DFT results

| Compound | Space group | Theory | Lowest zone-center optical phonon frequency (negative if imaginary) [cm⁻¹] |
|---|---|---|---|
| Sn1 Te4 Zn3 | I-42m | GGA-PBEsol | 23.30 |